First-principles data

With harmonic transition-state theory on RPBE//rev-vdW-DF2, we obtain for RhCl(PF3)(ads) → RhCl(ads) + PF3(ads) on O-covered Rh(111), initial O coverage 6.0 atoms nm⁻² (slab area 1.01 × 10⁻¹⁴ cm² per cell) (remark: the barrier may be too high, as the path starts above the reactants' lowest state; the layer rearranges into a higher form than its reference, and a lower one may exist; the barrier may be too low, as DFT didn't follow the whole path) a log10(kf/s⁻¹) at 200 °C of -0.4, a log10(kf/s⁻¹) at 300 °C of 1.9, a log10(kf/s⁻¹) at 400 °C of 3.5 and a log10 of the reverse rate constant in s⁻¹ at 300 °C, per site at unit coverages of -0.4.
With harmonic transition-state theory on r2SCAN+rVV10//rev-vdW-DF2, we obtain for the reaction CH2NH* → CH2* + NH* on Si-terminated C49-TiSi2(021) (axes a < c < b) (remark: the same calculation in rev-vdW-DF2 missed its lab check on barriers; the surface itself rearranges) a log10(kf/s⁻¹) at 200 °C of 4.9, a log10(kf/s⁻¹) at 300 °C of 6.5 and a log10(kf/s⁻¹) at 400 °C of 7.5.
With harmonic transition-state theory on rev-vdW-DF2, we obtain for the dissociation of adsorbed CH2C(CH)C(CH2)CH2 into adsorbed CH2C(CH2)C(CH)CH and adsorbed H on the Ru/Si-terminated (110) surface of CsCl-type RuSi (remark: this method missed its lab check on barriers) a log10(kf/s⁻¹) at 200 °C of 7.0, a log10(kf/s⁻¹) at 300 °C of 8.0 and a log10(kf/s⁻¹) at 400 °C of 8.8.
With harmonic transition-state theory on rev-vdW-DF2, we obtain for the reaction CH4* → CH3* + H* on Ru(0001) precovered with 13.8 CH per nm² (1.02 nm² cell) (remark: this method missed its lab check on clean surfaces' barriers) a log10(kf/s⁻¹) at 200 °C of -7.9, a log10(kf/s⁻¹) at 300 °C of -4.8, a log10(kf/s⁻¹) at 400 °C of -2.6, a log10 of the reverse rate constant in s⁻¹ at 300 °C, per site at unit coverages of 11.4 and a base-10 logarithm of the reaction probability per incident gas molecule at 300 °C, if not blocked by the layer of -16.6.
Calculations on Al(N(CH3)3)* → Al* + N(CH3)3* on the Mo(110) surface with harmonic transition-state theory on optB88-vdW//rev-vdW-DF2 (remark: the same calculation in rev-vdW-DF2 missed its lab check on barriers) yield a log10(kf/s⁻¹) at 200 °C of 4.0, a log10(kf/s⁻¹) at 300 °C of 5.6, a log10(kf/s⁻¹) at 400 °C of 6.7 and a log10 of the reverse rate constant in s⁻¹ at 300 °C, per site at unit coverages of 7.7.
With harmonic transition-state theory on r2SCAN+rVV10//rev-vdW-DF2, we obtain for the reaction tmm* → CH2C(CH)CH2* + H* on Al-terminated θ-CuAl2(001) (tmm: trimethylenemethane) (remark: the same calculation in rev-vdW-DF2 missed its lab check on barriers; the surface itself rearranges) a log10(kf/s⁻¹) at 200 °C of -6.9, a log10(kf/s⁻¹) at 300 °C of -3.4, a log10(kf/s⁻¹) at 400 °C of -0.9 and a log10 of the reverse rate constant in s⁻¹ at 300 °C, per site at unit coverages of 3.7.
Calculations on the dissociation of SiFI* into SiF* and I* on Si-terminated hexagonal MoSi2(10-11) with harmonic transition-state theory on rev-vdW-DF2 (remark: this method missed its lab check on barriers; the surface itself rearranges) yield a log10(kf/s⁻¹) at 200 °C of 8.8, a log10(kf/s⁻¹) at 300 °C of 9.5, a log10(kf/s⁻¹) at 400 °C of 10.0 and a log10 of the reverse rate constant in s⁻¹ at 300 °C, per site at unit coverages of 5.1.
Calculations on Al(Me-amd)(C2H5)2* dissociation into Al(Me-amd)(C2H5)* and C2H5* on Al/Rh-terminated RhAl(110) (Me-amd: N,N'-dimethylacetamidinate) with harmonic transition-state theory on RPBE//rev-vdW-DF2 (remark: the reactant is unbound in this method, so this means little) yield a log10(kf/s⁻¹) at 200 °C of 13.0, a log10(kf/s⁻¹) at 300 °C of 13.0 and a log10(kf/s⁻¹) at 400 °C of 13.0.
Calculations on the dissociation of adsorbed CH3CC into adsorbed CH2CC and H on the Co/Si-terminated CoSi(100) surface with harmonic transition-state theory on optB88-vdW//rev-vdW-DF2 (remark: the same calculation in rev-vdW-DF2 missed its lab check on barriers) yield a log10(kf/s⁻¹) at 200 °C of 1.7, a log10(kf/s⁻¹) at 300 °C of 3.5, a log10(kf/s⁻¹) at 400 °C of 4.8 and a log10 of the reverse rate constant in s⁻¹ at 300 °C, per site at unit coverages of 9.1.
Calculations on the dissociation step Mo(NH2)(HF)F2(ad) → Mo(NH2)F2(ad) + HF(ad) on β-Mo2N(001) with mixed Mo/N termination with harmonic transition-state theory on r2SCAN+rVV10//rev-vdW-DF2 (remark: the same calculation in rev-vdW-DF2 missed its lab check on barriers) yield a log10(kf/s⁻¹) at 200 °C of 9.9, a log10(kf/s⁻¹) at 300 °C of 10.4, a log10(kf/s⁻¹) at 400 °C of 10.7 and a log10 of the reverse rate constant in s⁻¹ at 300 °C, per site at unit coverages of 8.8.
With harmonic transition-state theory on optB88-vdW//rev-vdW-DF2, we obtain for the reaction CH2NC* → CHNC* + H* on Ni-terminated δ-Ni2Si(100) (axes b < a < c) (remark: the same calculation in rev-vdW-DF2 missed its lab check on barriers) a log10(kf/s⁻¹) at 200 °C of 4.7, a log10(kf/s⁻¹) at 300 °C of 6.0, a log10(kf/s⁻¹) at 400 °C of 7.0 and a log10 of the reverse rate constant in s⁻¹ at 300 °C, per site at unit coverages of 10.5.
With harmonic transition-state theory on rev-vdW-DF2, we obtain for the reaction ZrCpCl2* → ZrCl2* + (Cp)* on Si-terminated ZrSi2(021) (axes c < a < b) (remark: this method missed its lab check on barriers; close to its periodic image, so may depend on the cell's size; the barrier may be too low, as DFT didn't follow the whole path; a much lower path may exist) a log10(kf/s⁻¹) at 200 °C of -8.1, a log10(kf/s⁻¹) at 300 °C of -4.4, a log10(kf/s⁻¹) at 400 °C of -1.8 and a log10 of the reverse rate constant in s⁻¹ at 300 °C, per site at unit coverages of 4.1.
With harmonic transition-state theory on RPBE//rev-vdW-DF2, we obtain for CH2CH2CH2C* → CHCH2CH2C* + H* on Ir(211) a log10(kf/s⁻¹) at 200 °C of 8.8, a log10(kf/s⁻¹) at 300 °C of 9.6, a log10(kf/s⁻¹) at 400 °C of 10.1 and a log10 of the reverse rate constant in s⁻¹ at 300 °C, per site at unit coverages of 7.3.
With harmonic transition-state theory on rev-vdW-DF2, we obtain for W(CH3)4(ads) → W(CH3)3(ads) + CH3(ads) on Si-terminated t-WSi2(112) (remark: this method missed its lab check on barriers; no saddle, as the path falls straight to the products) a log10(kf/s⁻¹) at 200 °C of 11.7, a log10(kf/s⁻¹) at 300 °C of 11.8, a log10(kf/s⁻¹) at 400 °C of 12.0 and a log10 of the reverse rate constant in s⁻¹ at 300 °C, per site at unit coverages of 0.8.
With harmonic transition-state theory on RPBE//rev-vdW-DF2, we obtain for the reaction CO* → C* + O* on Sc/Si-terminated ScSi(010) (axes c < a < b) (remark: the program warned about an electronic state) a log10(kf/s⁻¹) at 200 °C of 4.7, a log10(kf/s⁻¹) at 300 °C of 6.0, a log10(kf/s⁻¹) at 400 °C of 7.0, a log10 of the reverse rate constant in s⁻¹ at 300 °C, per site at unit coverages of 4.6 and a log10 of the reaction probability per incident gas molecule at 300 °C of -0.5.
Calculations on the dissociation of adsorbed CH3CH2C into adsorbed CH3CHC and H on the Ni/Si-terminated NiSi(111) surface with harmonic transition-state theory on r2SCAN+rVV10//rev-vdW-DF2 (remark: the same calculation in rev-vdW-DF2 missed its lab check on barriers) yield a log10(kf/s⁻¹) at 200 °C of 6.9, a log10(kf/s⁻¹) at 300 °C of 7.9, a log10(kf/s⁻¹) at 400 °C of 8.6 and a log10 of the reverse rate constant in s⁻¹ at 300 °C, per site at unit coverages of 3.7.
Calculations on cyclo[CCHCHCHCH]* -> cyclo[CCCHCHCH]* + H* on Al-terminated Al3Ti(110) with harmonic transition-state theory on RPBE//rev-vdW-DF2 yield a log10(kf/s⁻¹) at 200 °C of 1.4, a log10(kf/s⁻¹) at 300 °C of 3.4, a log10(kf/s⁻¹) at 400 °C of 4.8 and a log10 of the reverse rate constant in s⁻¹ at 300 °C, per site at unit coverages of 4.4.
Calculations on the dissociation of adsorbed Al(CH3CH(CH2)CH3)F into adsorbed Al(CH3CH(CH2)CH3) and adsorbed F on the Al-terminated RuAl(100) surface with harmonic transition-state theory on optB88-vdW//rev-vdW-DF2 (remark: the same calculation in rev-vdW-DF2 missed its lab check on barriers) yield a log10(kf/s⁻¹) at 200 °C of 4.6, a log10(kf/s⁻¹) at 300 °C of 6.1, a log10(kf/s⁻¹) at 400 °C of 7.2 and a log10 of the reverse rate constant in s⁻¹ at 300 °C, per site at unit coverages of 11.3.
With harmonic transition-state theory on r2SCAN+rVV10//rev-vdW-DF2, we obtain for SiH3OC(CH3)(CHC(CH3)(O))* → SiH3* + acac* on Cu(111) (acac: acetylacetonate) (remark: the same calculation in rev-vdW-DF2 missed its lab check on barriers; a lower, chelated state may have been missed; it probably has a faster way to split) a log10(kf/s⁻¹) at 200 °C of 7.4, a log10(kf/s⁻¹) at 300 °C of 8.3 and a log10(kf/s⁻¹) at 400 °C of 8.9.
With harmonic transition-state theory on optB88-vdW//rev-vdW-DF2, we obtain for the reaction Sc(CH3CH(CH2)CH3)Br2* → Sc(CH3C(CH2)CH3)Br2* + H* on Al/Sc-terminated Al3Sc(111) (remark: the same calculation in rev-vdW-DF2 missed its lab check on barriers; the barrier may be too low, as DFT didn't follow the whole path) a log10(kf/s⁻¹) at 200 °C of 8.0, a log10(kf/s⁻¹) at 300 °C of 8.9, a log10(kf/s⁻¹) at 400 °C of 9.5 and a log10 of the reverse rate constant in s⁻¹ at 300 °C, per site at unit coverages of 6.8.
Calculations on the step NbBr5* + H* → NbBr4* + HBr* on NbSi2(10-12) with Si termination with harmonic transition-state theory on RPBE//rev-vdW-DF2 (remark: a lower path, on which other bonds change too, may exist; probably too high; only an estimate, as no saddle converged; further bonds break past the saddle) yield a log10 of the forward reaction rate per site in s⁻¹ at unit coverages and 200 °C of 0.9, a log10 of the forward reaction rate per site in s⁻¹ at unit coverages and 300 °C of 3.3, a log10 of the forward reaction rate per site in s⁻¹ at unit coverages and 400 °C of 5.0 and a log10 of the reverse rate constant in s⁻¹ at 300 °C, per site at unit coverages of 5.8.
With harmonic transition-state theory on RPBE//rev-vdW-DF2, we obtain for SiCl2I* → SiClI* + Cl* on the Si-terminated CoSi2(111) surface a log10(kf/s⁻¹) at 200 °C of 9.4, a log10(kf/s⁻¹) at 300 °C of 9.9, a log10(kf/s⁻¹) at 400 °C of 10.3 and a log10 of the reverse rate constant in s⁻¹ at 300 °C, per site at unit coverages of 10.0.
With harmonic transition-state theory on rev-vdW-DF2, we obtain for the reaction Al(N(CH3)2)2Br* → Al(N(CH3)2)Br* + N(CH3)2* on Al-terminated Al3Ta(110) (remark: this method missed its lab check on barriers) a log10(kf/s⁻¹) at 200 °C of 3.1, a log10(kf/s⁻¹) at 300 °C of 4.9, a log10(kf/s⁻¹) at 400 °C of 6.1, a log10 of the reverse rate constant in s⁻¹ at 300 °C, per site at unit coverages of 7.1 and a log10 of the reaction probability per incident gas molecule at 300 °C of 0.0.
Calculations on the reaction SiBr2CH3* → SiBrCH3* + Br* on Si-terminated HfSi(210) (axes b < c < a) with harmonic transition-state theory on optB88-vdW//rev-vdW-DF2 (remark: the same calculation in rev-vdW-DF2 missed its lab check on barriers) yield a log10(kf/s⁻¹) at 200 °C of 12.2, a log10(kf/s⁻¹) at 300 °C of 12.3, a log10(kf/s⁻¹) at 400 °C of 12.4 and a log10 of the reverse rate constant in s⁻¹ at 300 °C, per site at unit coverages of 10.4.